Computed values

Q: What does r2SCAN give for a lithium-for-aluminum substitution (LiAl) in InAl7N8 [Cm] (an ordered alloy, on the 2a site with 4 N neighbours at a mean 1.91 Å) (remark: this charge state isn't settled)?
A: The distance from the Li atom to its nearest neighbour, N (charge +4) is 1.87 Å, the displacement of the Li atom from the lattice site (charge +4) is 1.17 Å, the distance from the Li atom to its nearest neighbour, N (charge +3) is 1.82 Å, the displacement of the Li atom from the lattice site (charge +3) is 1.06 Å, the distance from the Li atom to its nearest neighbour, N (charge +2) is 1.88 Å and the displacement of the Li atom from the lattice site (charge +2) is 0.39 Å.